Relaxed structures from a DFT study of these cases:
- a Ga dangling bond (backed by three N) with added SH near the interface of Al2SiO5 on GaN(0001)
- a Ga dangling bond (backed by three N) near the interface of Al2SiO5 on GaN(0001)

They can include metastable forms and reference structures, such as a clean host or a free molecule. Learned potentials proposed many of the starting structures, and made any amorphous part.

A periodic cell (Al30Ga75H4N75O76SSi15), relaxed in r2SCAN:
276
Lattice="11.4785 0 0 -0.4415 11.47 0 0.5053 -0.5656 23.5528" pbc="T T T"
N 3.593 0.933 0.038
N 0.468 1.678 0.058
N 2.708 3.968 0.088
N 8.088 5.571 0.068
N 10.3 7.864 0.07
N 1.014 10.144 0.056
N 9.393 10.896 0.069
Ga 8.46 0.744 0.473
Ga 5.389 1.507 0.5
Ga 7.577 3.757 0.537
Ga 3.652 7.54 0.533
Ga 5.882 9.825 0.514
Ga 10.687 3.013 0.644
Ga 4.522 4.529 0.581
Ga 1.434 5.304 0.637
Ga 9.884 6.026 0.611
Ga 6.72 6.882 0.572
Ga 2.84 10.56 0.596
Ga 2.247 2.198 0.688
Ga 0.6 8.341 0.665
Ga 8.911 9.094 0.666
Ga -0.322 11.389 0.712
N 8.482 0.707 2.47
N 5.408 1.461 2.484
N 7.608 3.757 2.511
N 3.633 7.572 2.539
N 5.862 9.893 2.513
N 2.308 2.204 2.617
N 10.701 2.994 2.593
N 4.526 4.51 2.557
N 1.444 5.305 2.589
N 9.84 6.054 2.571
N 6.739 6.828 2.561
N 0.58 8.343 2.599
N 8.959 9.116 2.613
N 2.778 10.63 2.562
N -0.329 11.392 2.635
Ga 6.727 0.194 3.151
Ga 3.661 0.936 3.197
Ga 0.542 1.716 3.24
Ga 8.92 2.484 3.161
Ga 5.848 3.24 3.161
Ga 2.768 4.009 3.193
Ga 11.156 4.783 3.208
Ga 8.054 5.546 3.164
Ga 4.97 6.305 3.159
Ga 1.904 7.074 3.233
Ga 10.283 7.837 3.213
Ga 7.172 8.609 3.18
Ga 4.105 9.351 3.168
Ga 1.024 10.127 3.227
Ga 9.36 10.909 3.202
N 6.734 0.192 5.127
N 8.941 2.483 5.125
N 5.852 3.237 5.13
N 8.063 5.54 5.135
N 4.968 6.305 5.133
N 4.096 9.361 5.149
N 3.654 0.941 5.165
N 0.562 1.718 5.19
N 2.764 4.005 5.158
N 11.164 4.778 5.159
N 1.892 7.076 5.186
N 10.286 7.844 5.172
N 7.176 8.609 5.151
N 1.017 10.132 5.18
N 9.383 10.911 5.164
Ga 0.127 -0.072 5.797
Ga 8.491 0.711 5.771
Ga 5.415 1.462 5.786
Ga 2.338 2.225 5.804
Ga 10.706 2.996 5.773
Ga 7.615 3.754 5.758
Ga 4.533 4.525 5.765
Ga 1.452 5.287 5.794
Ga 9.833 6.051 5.763
Ga 6.729 6.817 5.758
Ga 3.666 7.58 5.799
Ga 0.576 8.355 5.815
Ga 8.943 9.115 5.772
Ga 5.852 9.879 5.783
Ga 2.781 10.627 5.819
N 8.496 0.718 7.729
N 10.717 2.999 7.729
N 7.617 3.749 7.721
N 4.532 4.524 7.725
N 1.458 5.295 7.75
N 9.845 6.049 7.715
N 6.727 6.815 7.723
N 8.954 9.118 7.739
N 11.621 -0.071 7.759
N 5.41 1.458 7.755
N 2.346 2.221 7.779
N 3.666 7.577 7.76
N 0.585 8.37 7.778
N 5.853 9.876 7.76
N 2.777 10.617 7.8
Ga 8.067 5.544 8.308
Ga 10.293 7.831 8.335
Ga 9.393 10.923 8.332
Ga 6.741 0.191 8.37
Ga 3.659 0.925 8.42
Ga 0.558 1.725 8.365
Ga 8.959 2.499 8.36
Ga 5.842 3.256 8.361
Ga 2.78 4.027 8.388
Ga 11.173 4.78 8.358
Ga 4.969 6.29 8.402
Ga 1.904 7.078 8.404
Ga 7.185 8.59 8.352
Ga 4.1 9.335 8.44
Ga 1.013 10.143 8.468
N 8.077 5.545 10.242
N 6.74 0.189 10.349
N 0.55 1.738 10.316
N 8.976 2.516 10.333
N 5.832 3.257 10.317
N 11.185 4.79 10.316
N 1.897 7.092 10.347
N 10.3 7.821 10.286
N 7.203 8.583 10.327
N 9.381 10.96 10.273
N 3.656 0.901 10.413
N 2.773 4.036 10.358
N 4.967 6.265 10.364
N 4.12 9.3 10.424
N 1.005 10.167 10.498
Ga 9.003 9.134 10.816
Ga 8.505 0.739 10.922
Ga 5.419 1.472 10.937
Ga 2.319 2.237 10.874
Ga 7.611 3.79 10.864
Ga 9.826 6.05 10.859
Ga 6.742 6.778 10.911
Ga 5.878 9.858 10.927
Ga 11.551 -0.015 11.017
Ga 10.741 3.027 10.971
Ga 1.46 5.324 10.973
Ga 0.558 8.338 10.996
Ga 4.525 4.51 11.068
Ga 3.652 7.508 11.122
Ga 2.826 10.569 11.153
O 2.273 2.151 12.734
O 7.56 3.752 12.716
O 9.748 5.706 12.708
O 6.818 6.378 12.697
H 7.453 9.731 12.71
O 11.223 0.563 12.81
O 8.379 0.961 12.823
O 5.489 1.682 12.821
O 0.656 8.048 12.805
O 6.46 9.871 12.789
O 11.123 3.226 12.87
O 4.217 4.058 12.918
O 1.245 5.427 12.874
O 3.589 7.006 12.875
O 3.287 10.211 12.93
S 9.433 9.429 12.967
Al 7.152 2.158 13.419
Al 0.685 1.899 13.526
Al 11.145 4.899 13.456
Al 8.151 5.369 13.534
Al 3.878 2.076 13.605
Al 9.702 0.127 13.736
Al 2.281 6.516 13.875
Al 6.237 6.891 14.332
Si 0.493 8.606 14.297
O 1.149 10.089 14.414
Si 2.734 10.625 14.394
O 3.305 0.732 14.549
Si 4.321 4.564 14.473
Si 6.285 9.756 14.493
O 7.982 6.871 14.743
O 5.503 8.384 14.732
O 8.799 4.379 14.836
O 5.63 5.354 14.854
O 7.787 9.735 15.032
O 7.178 2.224 15.104
O 4.083 3.06 15.135
O 3.03 5.368 15.123
O 1.427 7.501 15.108
O 5.621 11.071 15.065
O 0.755 1.752 15.214
O 11.221 5.256 15.215
O 10.634 8.184 15.195
Al 8.816 8.326 15.261
O 9.79 0.61 15.376
O 3.36 10.172 15.89
Si 9.81 4.75 15.964
Al 11.486 6.87 16.425
Al 0.978 0.724 16.536
Si 6.687 2.356 16.588
Al 5.467 -0.382 16.681
O 10.146 3.326 16.747
Al 9.526 1.549 16.756
Al 3.541 2.401 16.82
O 5.298 1.479 16.879
O 9.707 6.056 16.924
O 0.645 10.483 16.917
O 1.825 3.462 17.017
Al 2.785 5.06 16.997
O 8.624 8.418 17.043
O 6.648 3.822 17.193
O 2.612 0.923 17.277
O 1.407 6.146 17.363
Al 2.568 10.591 17.439
O 7.863 1.548 17.498
Al 0.246 3.206 17.677
O 4.052 3.894 17.72
O 3.812 6.596 17.713
O 6.609 6.737 17.712
O 11.189 1.34 17.817
O 11.216 8.017 17.788
O 6.475 10.024 17.751
Al 8.369 6.806 18.137
Si 0.37 9.406 18.139
Si 8.022 9.509 18.11
O 4.144 10.798 18.235
O 2.014 9.073 18.292
Al 2.291 7.299 18.434
O 8.886 10.881 18.356
Si 5.244 6.886 18.543
Al 5.607 4.096 18.571
O 11.272 4.115 19.07
Al 10.652 0.126 19.25
O 8.801 5.365 19.223
Al 5.381 10.048 19.236
O 4.907 8.294 19.295
O 8.047 8.358 19.318
O 11.301 10.288 19.331
Al 7.546 1.721 19.369
O 9.125 2.599 19.465
O 6.207 2.813 19.613
Si 9.739 4.149 19.634
O 5.341 5.566 19.56
O 7.036 0.082 19.92
O 2.069 6.944 20.055
O 10.664 0.934 20.881
O 5.377 10.012 21.091
O 1.789 -0.346 21.344
O 7.653 1.935 21.338
O 1.41 2.573 21.306
O 10.14 3.863 21.262
O 2.337 4.717 21.32
O 9.443 7.295 21.286
O 6.341 7.495 21.343
Al 7.959 8.201 21.267
O 4.613 2.589 21.404
O 2.949 9.052 21.366
O 8.092 9.977 21.36
Al 9.432 2.184 21.51
Si 6.24 2.923 21.509
O 6.7 4.466 21.484
Al 5.672 5.872 21.51
O 0.335 6.036 21.504
Si 2.41 6.348 21.504
O 4.045 6.671 21.52
Al 4.623 8.421 21.533
O 0.266 8.66 21.461
Si 6.757 10.853 21.473
Al 0.473 4.239 21.607
Al 0.818 0.994 21.746
Al 3.057 3.196 21.794
Si 1.549 9.607 21.833
Si 10.906 7.329 21.87
H 4.044 0.365 22.57
H 8.573 5.027 22.6
H 9.888 10.255 22.603
N 7.171 -0.317 23.254
N 9.47 1.961 23.413
N 6.32 2.7 23.414
N 2.326 6.525 23.388
N 11.701 4.18 23.53
N 5.49 5.72 23.53
N 7.752 8.063 23.504
N 4.639 8.742 23.499

A periodic cell (Al30Ga75H4N75O76SSi15, charge +1, net moment 1 μB), relaxed in r2SCAN:
276
Lattice="11.4785 0 0 -0.4415 11.47 0 0.5053 -0.5656 23.5528" pbc="T T T"
N 3.586 0.908 0.022
N 7.235 8.597 0.029
N 0.989 10.114 0.047
N 0.472 1.652 0.07
N 2.702 3.945 0.07
N 8.075 5.536 0.074
N 10.28 7.828 0.056
N 9.378 10.858 0.08
Ga 8.449 0.694 0.522
Ga 5.38 1.486 0.488
Ga 3.631 7.511 0.527
Ga 7.562 3.728 0.568
Ga 4.513 4.494 0.559
Ga 1.411 5.274 0.602
Ga 9.88 5.985 0.59
Ga 6.697 6.817 0.61
Ga 0.581 8.308 0.65
Ga 5.841 9.812 0.556
Ga 2.815 10.537 0.584
Ga 2.248 2.179 0.682
Ga 10.701 2.994 0.664
Ga 8.933 9.062 0.711
Ga -0.333 11.364 0.716
N 8.464 0.673 2.496
N 5.39 1.439 2.473
N 7.588 3.731 2.526
N 4.508 4.484 2.538
N 3.61 7.546 2.525
N 5.84 9.869 2.525
N 2.754 10.608 2.549
N 2.292 2.182 2.61
N 10.69 2.971 2.604
N 1.423 5.28 2.564
N 9.825 6.025 2.559
N 6.718 6.801 2.573
N 0.558 8.318 2.587
N 8.943 9.088 2.634
N -0.35 11.369 2.636
Ga 6.702 0.177 3.16
Ga 3.641 0.914 3.188
Ga 0.53 1.692 3.243
Ga 8.907 2.46 3.167
Ga 5.824 3.218 3.162
Ga 2.748 3.988 3.18
Ga 11.143 4.76 3.207
Ga 8.043 5.518 3.167
Ga 4.94 6.274 3.153
Ga 1.881 7.045 3.218
Ga 10.269 7.802 3.217
Ga 7.15 8.584 3.191
Ga 4.071 9.325 3.162
Ga 1.002 10.102 3.22
Ga 9.346 10.885 3.22
N 6.706 0.181 5.123
N 8.918 2.464 5.127
N 5.824 3.224 5.126
N 2.737 3.985 5.148
N 8.041 5.517 5.13
N 4.935 6.282 5.119
N 4.059 9.341 5.133
N 3.624 0.926 5.154
N 0.535 1.696 5.192
N 11.142 4.754 5.157
N 1.865 7.053 5.172
N 10.261 7.823 5.176
N 7.146 8.589 5.153
N 0.985 10.115 5.173
N 9.357 10.89 5.173
Ga 6.696 6.786 5.737
Ga 11.576 -0.09 5.802
Ga 8.465 0.695 5.77
Ga 5.382 1.45 5.776
Ga 2.308 2.208 5.803
Ga 10.681 2.974 5.778
Ga 7.589 3.732 5.756
Ga 4.501 4.506 5.763
Ga 1.428 5.266 5.788
Ga 9.809 6.024 5.754
Ga 3.638 7.56 5.787
Ga 0.557 8.336 5.801
Ga 8.914 9.097 5.77
Ga 5.813 9.868 5.761
Ga 2.75 10.613 5.805
N 8.469 0.708 7.726
N 5.37 1.457 7.733
N 10.686 2.979 7.739
N 7.589 3.734 7.718
N 4.492 4.51 7.724
N 1.429 5.278 7.745
N 9.817 6.024 7.705
N 6.686 6.781 7.692
N 3.638 7.56 7.746
N 8.911 9.104 7.75
N 5.8 9.88 7.72
N 11.573 -0.083 7.771
N 2.299 2.208 7.783
N 0.566 8.36 7.766
N 2.736 10.613 7.779
Ga 6.702 0.192 8.344
Ga 8.035 5.532 8.294
Ga 10.272 7.808 8.281
Ga 7.099 8.568 8.279
Ga 9.348 10.919 8.338
Ga 3.626 0.918 8.404
Ga 0.518 1.707 8.384
Ga 8.924 2.484 8.371
Ga 5.81 3.247 8.351
Ga 2.745 4.008 8.391
Ga 11.149 4.759 8.353
Ga 4.935 6.273 8.397
Ga 1.881 7.059 8.388
Ga 4.056 9.33 8.417
Ga 0.981 10.143 8.453
N 8.055 5.549 10.229
N 10.278 7.812 10.237
N 7.078 8.554 10.228
N 6.7 0.213 10.287
N 8.938 2.5 10.348
N 5.803 3.261 10.305
N 11.165 4.769 10.314
N 1.875 7.072 10.338
N 9.31 10.925 10.331
N 3.619 0.907 10.386
N 0.492 1.709 10.359
N 2.732 4.015 10.369
N 4.935 6.254 10.371
N 4.061 9.303 10.38
N 0.961 10.183 10.48
Ga 8.847 9.091 10.59
Ga 7.581 3.796 10.848
Ga 9.811 6.03 10.839
Ga 5.384 1.467 10.914
Ga 2.279 2.214 10.883
Ga 6.707 6.771 10.903
Ga 0.553 8.341 10.92
Ga 5.821 9.881 10.913
Ga 11.483 -0.036 11.035
Ga 8.424 0.73 10.97
Ga 10.693 3.023 10.989
Ga 1.43 5.313 10.979
Ga 4.492 4.497 11.051
Ga 3.631 7.528 11.103
Ga 2.8 10.584 11.125
O 6.248 10.155 12.629
O 2.226 2.087 12.743
O 7.522 3.831 12.705
O 9.776 5.656 12.691
O 6.954 6.511 12.71
O 0.573 8.242 12.748
S 9.255 8.616 12.736
O 5.441 1.751 12.784
H 10.157 9.61 12.779
O 11.051 0.378 12.934
O 8.327 1.069 12.859
O 11.113 3.173 12.896
O 4.193 4.12 12.926
O 1.223 5.455 12.893
O 3.578 7.089 12.874
O 3.308 10.313 12.889
Al 7.073 2.248 13.403
Al 0.62 1.787 13.529
Al 11.145 4.859 13.504
Al 8.191 5.372 13.539
Al 3.854 2.151 13.602
Al 2.343 6.466 13.881
Al 9.488 0.299 13.992
Si 6.512 10.009 14.176
Si 0.636 8.667 14.28
O 8.258 10.087 14.252
Al 6.395 7.011 14.355
O 1.284 10.132 14.445
Si 2.846 10.703 14.38
Si 4.401 4.624 14.479
O 3.407 0.802 14.593
O 5.983 8.609 14.745
O 5.687 5.484 14.802
O 8.123 6.95 14.796
O 8.851 4.417 14.864
O 7.065 2.408 15.065
O 4.146 3.129 15.137
O 3.102 5.404 15.144
O 1.502 7.509 15.053
O 10.735 8.303 15.1
O 6.489 -0.305 15.162
O 0.793 1.704 15.199
Al 8.949 8.465 15.162
O 11.21 5.352 15.255
O 9.71 0.883 15.563
O 3.545 10.228 15.841
Si 9.805 4.835 16.036
Al 0.082 6.922 16.378
Al 1.032 0.792 16.59
Si 6.649 2.416 16.57
O 8.745 9.289 16.609
Al 5.634 -0.386 16.676
O 5.289 1.496 16.846
Al 3.61 2.399 16.802
O 10.193 3.463 16.878
O 0.725 10.538 16.89
O 1.841 3.504 16.981
Al 2.824 5.069 17.008
O 9.654 6.178 16.959
Al 9.514 1.628 17.085
O 6.622 3.877 17.204
O 2.673 0.954 17.292
O 1.453 6.186 17.346
Al 2.661 10.626 17.39
O 7.747 1.566 17.489
Al 0.316 3.278 17.745
O 3.865 6.609 17.717
O 6.687 6.771 17.74
O 11.251 8.081 17.688
O 4.051 3.888 17.759
O 6.53 10.12 17.801
O 11.323 1.425 17.896
Si 8.144 9.724 17.998
Si 0.414 9.453 18.086
O 4.21 10.811 18.212
Al 8.405 6.716 18.28
O 2.061 9.1 18.255
Al 2.34 7.329 18.433
O 9.299 -0.283 18.452
Si 5.3 6.899 18.544
Al 5.608 4.084 18.6
O 8.368 8.407 18.938
O 9.221 2.508 19.211
O 11.369 4.089 19.23
Al 5.409 10.066 19.245
Al 10.735 0.214 19.3
O 8.835 5.259 19.258
O 4.952 8.302 19.299
O 11.289 10.301 19.276
Al 7.584 1.686 19.365
O 6.262 2.813 19.628
Si 9.768 4.031 19.631
O 5.387 5.576 19.559
O 7.012 0.095 20.003
O 2.048 6.927 20.038
O 10.69 0.924 20.962
O 5.324 10.003 21.108
O 1.781 -0.388 21.333
O 7.754 2.004 21.291
O 1.447 2.537 21.282
O 10.087 3.735 21.258
O 2.32 4.709 21.292
O 9.377 7.281 21.297
O 6.346 7.482 21.347
O 8.023 9.86 21.34
O 4.642 2.651 21.381
O 0.223 8.631 21.446
O 2.913 8.985 21.373
Si 6.284 2.939 21.477
Al 0.459 4.203 21.499
O 6.738 4.482 21.493
Al 5.676 5.855 21.506
O 0.249 5.991 21.456
Si 2.422 6.337 21.482
O 4.052 6.648 21.496
Al 4.603 8.405 21.523
Si 6.727 10.789 21.492
Al 9.47 2.101 21.671
Al 7.925 8.135 21.664
Al 0.863 0.976 21.77
Al 3.068 3.197 21.772
Si 10.864 7.293 21.846
Si 1.516 9.564 21.824
H 4.036 0.338 22.554
H 8.527 4.975 22.606
H 9.882 10.222 22.613
N 7.172 -0.351 23.261
N 6.332 2.671 23.389
N 2.308 6.501 23.358
N 9.463 1.912 23.512
N 11.686 4.141 23.479
N 5.476 5.697 23.523
N 4.624 8.715 23.495

A periodic cell (Al30Ga75H4N75O76SSi15, charge +1, net moment 1 μB), relaxed in r2SCAN:
276
Lattice="11.4785 0 0 -0.4415 11.47 0 0.5053 -0.5656 23.5528" pbc="T T T"
N 3.583 0.912 0.022
N 7.232 8.6 0.03
N 0.987 10.118 0.046
N 0.468 1.656 0.07
N 2.698 3.95 0.072
N 8.07 5.541 0.074
N 10.276 7.833 0.056
N 9.375 10.863 0.078
Ga 8.447 0.702 0.515
Ga 5.376 1.489 0.488
Ga 3.628 7.517 0.526
Ga 7.559 3.73 0.563
Ga 4.508 4.501 0.563
Ga 1.409 5.279 0.605
Ga 9.875 5.989 0.592
Ga 6.692 6.821 0.611
Ga 0.578 8.313 0.649
Ga 5.839 9.817 0.555
Ga 2.813 10.542 0.583
Ga 2.245 2.183 0.683
Ga 10.694 2.998 0.659
Ga 8.93 9.067 0.711
Ga -0.336 11.368 0.715
N 8.46 0.678 2.491
N 5.386 1.442 2.472
N 7.584 3.734 2.524
N 4.503 4.488 2.541
N 3.606 7.55 2.525
N 5.836 9.872 2.524
N 2.751 10.611 2.548
N 2.288 2.185 2.61
N 10.685 2.974 2.6
N 1.419 5.284 2.566
N 9.82 6.028 2.559
N 6.714 6.804 2.574
N 0.554 8.321 2.585
N 8.939 9.091 2.634
N -0.354 11.372 2.635
Ga 6.699 0.181 3.157
Ga 3.636 0.917 3.187
Ga 0.525 1.695 3.24
Ga 8.902 2.463 3.165
Ga 5.82 3.221 3.16
Ga 2.743 3.991 3.182
Ga 11.139 4.762 3.205
Ga 8.038 5.52 3.166
Ga 4.936 6.278 3.154
Ga 1.877 7.048 3.218
Ga 10.265 7.805 3.216
Ga 7.146 8.586 3.19
Ga 4.068 9.328 3.161
Ga 0.998 10.105 3.218
Ga 9.342 10.889 3.216
N 6.702 0.183 5.122
N 8.913 2.466 5.126
N 5.819 3.225 5.125
N 2.731 3.986 5.149
N 8.035 5.518 5.129
N 4.931 6.283 5.121
N 4.055 9.343 5.132
N 3.619 0.927 5.153
N 0.53 1.698 5.189
N 11.137 4.755 5.156
N 1.86 7.055 5.171
N 10.256 7.824 5.175
N 7.141 8.59 5.152
N 0.98 10.117 5.17
N 9.352 10.893 5.169
Ga 6.692 6.788 5.737
Ga 11.572 -0.088 5.798
Ga 8.461 0.697 5.768
Ga 5.377 1.451 5.774
Ga 2.302 2.208 5.802
Ga 10.676 2.975 5.778
Ga 7.584 3.734 5.755
Ga 4.496 4.506 5.761
Ga 1.422 5.268 5.787
Ga 9.803 6.024 5.752
Ga 3.632 7.561 5.785
Ga 0.552 8.338 5.799
Ga 8.91 9.099 5.766
Ga 5.809 9.87 5.76
Ga 2.745 10.614 5.803
N 8.464 0.709 7.724
N 5.364 1.456 7.732
N 10.68 2.978 7.74
N 7.582 3.734 7.719
N 4.485 4.508 7.723
N 1.421 5.279 7.745
N 9.81 6.021 7.702
N 6.681 6.782 7.695
N 3.63 7.56 7.745
N 8.908 9.107 7.743
N 5.796 9.879 7.718
N 11.57 -0.083 7.765
N 2.293 2.207 7.782
N 0.56 8.36 7.763
N 2.732 10.613 7.776
Ga 6.698 0.192 8.342
Ga 5.803 3.245 8.349
Ga 8.03 5.531 8.293
Ga 10.265 7.806 8.275
Ga 7.101 8.572 8.28
Ga 9.347 10.921 8.333
Ga 3.619 0.917 8.403
Ga 0.512 1.704 8.386
Ga 8.919 2.485 8.37
Ga 2.736 4.007 8.388
Ga 11.141 4.758 8.353
Ga 4.926 6.273 8.389
Ga 1.873 7.06 8.388
Ga 4.051 9.33 8.414
Ga 0.975 10.143 8.45
N 8.044 5.547 10.235
N 10.274 7.803 10.224
N 7.089 8.559 10.228
N 6.696 0.21 10.286
N 8.931 2.503 10.349
N 5.795 3.257 10.304
N 11.156 4.767 10.316
N 1.866 7.073 10.338
N 9.312 10.937 10.32
N 3.612 0.904 10.385
N 0.485 1.702 10.36
N 2.721 4.012 10.367
N 4.923 6.249 10.369
N 4.057 9.3 10.375
N 0.956 10.181 10.473
Ga 8.869 9.111 10.602
Ga 7.571 3.792 10.85
Ga 9.804 6.028 10.842
Ga 5.377 1.462 10.912
Ga 2.269 2.209 10.883
Ga 6.69 6.771 10.869
Ga 0.538 8.344 10.919
Ga 5.818 9.878 10.905
Ga 8.421 0.73 10.962
Ga 10.69 3.017 10.989
Ga 4.479 4.489 11.044
Ga 1.422 5.314 10.976
Ga 11.48 -0.049 11.052
Ga 3.62 7.529 11.101
Ga 2.792 10.579 11.122
O 6.212 10.125 12.632
O 2.216 2.079 12.743
O 7.495 3.83 12.711
O 9.755 5.634 12.7
O 6.973 6.565 12.717
H 8.075 7.722 12.672
O 0.543 8.253 12.739
S 9.227 8.532 12.709
O 5.434 1.74 12.784
O 11.05 0.374 12.927
O 8.319 1.05 12.853
O 11.107 3.169 12.896
O 4.182 4.108 12.919
O 1.215 5.457 12.892
O 3.577 7.078 12.869
O 3.288 10.301 12.888
Al 7.066 2.227 13.405
Al 0.609 1.779 13.53
Al 11.142 4.852 13.505
Al 3.844 2.136 13.599
Al 8.178 5.337 13.564
Al 2.34 6.465 13.878
Al 9.492 0.25 13.962
Si 6.496 9.996 14.176
O 8.236 10.052 14.228
Si 0.614 8.668 14.268
Al 6.385 7.002 14.415
Si 2.831 10.692 14.38
Si 4.392 4.609 14.469
O 1.268 10.129 14.452
O 3.399 0.79 14.592
O 5.699 5.452 14.773
O 8.114 6.941 14.822
O 5.963 8.602 14.764
O 8.835 4.399 14.887
O 1.494 7.509 15.037
O 7.063 2.4 15.065
O 4.136 3.119 15.132
O 3.108 5.405 15.141
O 10.733 8.284 15.112
Al 8.956 8.473 15.143
O 6.479 -0.307 15.153
O 0.786 1.704 15.202
O 11.203 5.333 15.256
O 9.708 0.837 15.535
O 3.537 10.22 15.84
Si 9.805 4.813 16.048
Al 0.071 6.921 16.374
Al 1.038 0.789 16.588
Si 6.654 2.42 16.572
O 8.747 9.292 16.592
Al 5.627 -0.385 16.669
O 5.295 1.497 16.849
Al 3.611 2.396 16.805
O 10.182 3.434 16.882
O 0.724 10.537 16.898
O 1.833 3.501 16.987
Al 2.816 5.065 17.006
O 9.661 6.162 16.965
Al 9.516 1.556 17.064
O 6.617 3.883 17.201
O 2.676 0.951 17.291
O 1.452 6.189 17.336
Al 2.659 10.62 17.392
O 7.758 1.582 17.495
Al 0.303 3.267 17.746
O 3.865 6.611 17.712
O 6.687 6.775 17.729
O 11.25 8.075 17.694
O 4.048 3.89 17.755
O 6.533 10.129 17.789
O 11.322 1.414 17.895
Si 8.146 9.729 17.978
Si 0.41 9.448 18.09
O 4.211 10.809 18.207
Al 8.406 6.72 18.276
O 2.058 9.098 18.259
O 9.314 -0.266 18.407
Al 2.336 7.327 18.427
Si 5.3 6.902 18.538
Al 5.604 4.087 18.599
O 8.37 8.417 18.924
O 11.359 4.091 19.224
Al 5.416 10.068 19.238
Al 10.737 0.213 19.3
O 9.212 2.511 19.274
O 8.827 5.266 19.264
O 4.959 8.307 19.291
O 11.277 10.291 19.281
Al 7.577 1.696 19.371
O 6.249 2.815 19.627
Si 9.764 4.042 19.643
O 5.388 5.581 19.555
O 7.028 0.091 19.992
O 2.05 6.927 20.033
O 10.687 0.923 20.96
O 5.326 10.01 21.101
O 1.777 -0.382 21.331
O 7.73 1.997 21.305
O 1.44 2.543 21.286
O 10.089 3.757 21.272
O 2.32 4.712 21.295
O 9.377 7.285 21.295
O 6.344 7.486 21.347
O 8.024 9.861 21.34
O 4.633 2.639 21.385
O 0.222 8.636 21.447
O 2.911 8.992 21.369
Si 6.271 2.938 21.485
Al 0.457 4.21 21.512
O 6.725 4.481 21.493
Al 5.671 5.86 21.506
O 0.256 6 21.458
Si 2.417 6.341 21.48
O 4.049 6.655 21.493
Al 4.601 8.412 21.522
Si 6.73 10.793 21.489
Al 9.459 2.112 21.646
Al 7.923 8.136 21.668
Al 0.857 0.98 21.772
Al 3.062 3.198 21.775
Si 10.864 7.298 21.847
Si 1.514 9.57 21.823
H 4.033 0.343 22.555
H 8.526 4.981 22.606
H 9.881 10.225 22.611
N 7.17 -0.348 23.259
N 6.324 2.676 23.396
N 2.306 6.506 23.359
N 9.459 1.918 23.497
N 11.685 4.148 23.485
N 5.472 5.702 23.524
N 4.621 8.721 23.493
